Computed values

Task: estimate the r2SCAN+rVV10 result for a vacuum-separated HfO<sub>2</sub> (011) slab containing 12 cation planes and constructed from the non-centrosymmetric orthorhombic structure (space group Pca2_1) (polar axis along c, clean surfaces) (remark: not checked against measurements; it may have no barrier to the lower form; only metastable).
Answer: mean cation q<sub>Bader</sub> (cation layer 7 from the +P face) 2.66 e, mean cation q<sub>Bader</sub> (cation layer 8 from the +P face) 2.66 e, mean cation q<sub>Bader</sub> (cation layer 9 from the +P face) 2.66 e, mean cation q<sub>Bader</sub> (cation layer 10 from the +P face) 2.66 e, mean cation q<sub>Bader</sub> (cation layer 11 from the +P face) 2.64 e and mean cation q<sub>Bader</sub> (cation layer 12 from the +P face) 2.60 e